Calculated properties

compound & symmetry & functional & remark & net spin moment [Bohr magnetons per atom] \\
\hline
PaTiAsH & P4/nmm, no. 129 & r²SCAN & the magnetic order is undecided & 0.42 \\
CaC2O5 & R-3c, no. 167 & r²SCAN & - & 0.00 \\
Ac2NiTiO6 & R-3 & r²SCAN & - & 0.00 \\
LiScSe2 & P4_2/mmc, no. 131 & r²SCAN+D4 & - & 0.00 \\
KCu3O2 & P-3m1 & r²SCAN & - & 0.00 \\
P2SeS2 & P4_32_12, no. 96 & r²SCAN & - & 0.00 \\
Sr3Mg9As8 & P-3m1, no. 164 & r²SCAN & - & 0.00 \\
TiO2 & P42/nmc & r²SCAN & - & 0.00 \\
PdInGa & P4/nmm, no. 129 & r²SCAN & - & 0.00 \\
Ba4InNbO8 & P4/nmm, no. 129 & r²SCAN & - & 0.00 \\
Cs2CaMgBi2 & Ibam, no. 72 & r²SCAN+rVV10 & - & 0.00 \\
SrRuP & P213 & r²SCAN+rVV10 & - & 0.00 \\